Computed values

Crystal & Theory & Remark & Energy barrier for penetration through the sheet from above, measured from the landing site [eV] & ΔE‡ for upward passage through the sheet, relative to the landing site on the lower face [eV] \\
\hline
one Ru atom on free-standing monolayer GaS with one S vacancy in the upper face & r²SCAN+rVV10 & not checked against measurements; a trap on the path costs more to leave; from below, a trap on the path costs more to leave; the highest hop lies on one face, not in the crossing; leaving the opening costs more & 2.96 & 0.08 \\